DFT results

| Formula | Symmetry | System | Theory | Remark | Result |
|---|---|---|---|---|---|
| Cu2BaP2 | I4/mmm, no. 139 | (101) slab, slab thickness = 11.3 Å | r2SCAN | - | mean distance to the nearest neighbour 2.481 Å; distance between the film's outermost nuclei 10.21 Å; shortest distance between two atoms 2.191 Å |
| Sn3Ni12Sb | P4/mmm, no. 123 | - | PET-OMat-S (machine-learned potential) | - | bulk modulus 164 GPa |
| Sc5CN4 | I4/m | (001) surface, 9.0 Å film | r2SCAN | - | mean distance to the nearest neighbour 2.206 Å; distance between the film's outermost nuclei 6.821 Å; shortest distance between two atoms 2.179 Å |
| Al10Cu2Pt3 | C2/m, no. 12 | - | BLYP | doubtful: the k-mesh, or the interpolation on it, may be too coarse | density of states within about 0.4 eV of the Fermi level 0.360 states/eV per atom |